Task: estimate the SevenNet-l3i5 (machine-learned potential) result for Ti2Al2O7 (C2/c) (remark: doubtful: it relaxed to a cell whose proportions differ from the given one's by over 8%).
Answer: lowest optical phonon at the zone centre (negative if imaginary) 63.29 cm⁻¹

Q: What does r²SCAN+D3(BJ) give for Bi2CuKO2S2 (P-4m2)?
A: The formation energy is -0.73 eV/atom.